[r2SCAN] tetragonal copper dialuminide in I4/mcm, isolated 1.12 nm thick (101) slab, 18 atomic planes, both sides ending in Al 0.34 Å above the adjacent Cu plane as cut, ordered F overlayer adsorbed on the upper side at 4.3 atoms nm⁻², current in the [1-1-1] direction at 300 K (remark: not checked against measurements): width-normalized ballistic conductance = 6.58 G₀/nm, Sharvin conductance per unit cross section GSh/A = 0.454 ×10¹⁵ S/m², ballistic conductance per unit area relative to bulk = 0.475, bulk-normalized conductivity (CRTA, same τ as bulk) = 0.299